According to DFT-r2SCAN, trigonal WIn2O6 (P-31m) (remark: doubtful) has a directional harmonic mean hole mass ⟨1/m_h*⟩⁻¹ of 1.259 mₑ.

At the DFT-PBEsol level, trigonal SnPbK2P2 (P3m1) shows a directional harmonic mean hole mass ⟨1/m_h*⟩⁻¹ of 0.421 mₑ, a G_VRH of 17.30 GPa, a Hill-averaged Young's modulus of 43.00 GPa, an elastic stiffness c11 of 59.84 GPa and an elastic stiffness c12 of 18.24 GPa.

At the DFT-r2SCAN level, monoclinic CaH4S2Br2 (C2/m) shows a directional harmonic mean hole mass ⟨1/m_h*⟩⁻¹ of 1.291 mₑ.

At the DFT-PBEsol level, SnGe2Si6C (Cm) (remark: doubtful: the gap is so narrow that the bands may be inverted) shows a directional harmonic mean hole mass ⟨1/m_h*⟩⁻¹ of 0.190 mₑ.

According to DFT-r2SCAN, tetragonal InBaLiSb2 (I-4m2) has a directional harmonic mean hole mass ⟨1/m_h*⟩⁻¹ of 0.087 mₑ.

According to DFT-PBEsol, monoclinic Au3Li2CsBr6 (C2/m) (remark: doubtful) has a directional harmonic mean hole mass ⟨1/m_h*⟩⁻¹ of 2.198 mₑ.

At the DFT-r2SCAN level, tetragonal V2InYO8 (I-4) shows a directional harmonic mean hole mass ⟨1/m_h*⟩⁻¹ of 2.385 mₑ.

At the MVS level, rhombohedral SnRaCl6 (R-3) shows a directional harmonic mean hole mass ⟨1/m_h*⟩⁻¹ of 2.189 mₑ.

At the r²SCAN+D3(BJ) level, rhombohedral Mg2KBO3Br2 (R32) shows a directional harmonic mean hole mass ⟨1/m_h*⟩⁻¹ of 2.275 mₑ.

According to DFT-r2SCAN, monoclinic Ba5N2S2 (C2/m) has a directional harmonic mean hole mass ⟨1/m_h*⟩⁻¹ of 2.492 mₑ and a maximum phonon frequency at Γ (simulation cell) of 348.8 cm-1.

At the DFT-r2SCAN level, Zn2Cd3SSe4 (Imm2) shows a directional harmonic mean hole mass ⟨1/m_h*⟩⁻¹ of 0.298 mₑ.

According to DFT-PBEsol, KRbAg2ZrTe4 (P2) has a directional harmonic mean hole mass ⟨1/m_h*⟩⁻¹ of 0.594 mₑ, a G_VRH of 10.29 GPa, a Hill-averaged Young's modulus of 26.76 GPa, a Hill-averaged Poisson ratio of 0.300 and a longitudinal wave velocity of the polycrystalline aggregate of 2.615 km s⁻¹.

At the DFT-r2SCAN level, Ba3InN3 (P63/m) shows a directional harmonic mean hole mass ⟨1/m_h*⟩⁻¹ of 1.022 mₑ.

At the SOGGA level, monoclinic PbIn2HgCl4 (C2/m) shows a directional harmonic mean hole mass ⟨1/m_h*⟩⁻¹ of 0.468 mₑ.

According to DFT-PBEsol, rhombohedral HfLu2MgO6 (R3) (remark: doubtful) has a directional harmonic mean hole mass ⟨1/m_h*⟩⁻¹ of 1.277 mₑ.

According to DFT-PBEsol, tetragonal ordered Sc0.8Ga0.2N (I4/m) has a directional harmonic mean hole mass ⟨1/m_h*⟩⁻¹ of 0.390 mₑ, a G_VRH of 142.2 GPa, a Hill-averaged Young's modulus of 348.6 GPa, an elastic stiffness c11 of 382.4 GPa and an elastic stiffness c12 of 132.0 GPa.